{"compound": "I-precovered Rh(111) (3.8 I per nm²) with adsorbed Rh(CH2CHCH2)3", "system": "cell cross-section 1.57 nm^2", "method": "rev-vdW-DF2", "shortest C–Rh bond length between adsorbate and surface [Å]": 2.18, "largest Rh-C bond length inside the adsorbate [Å]": 2.45, "longest carbon-carbon bond length in the adsorbate [Å]": 1.45}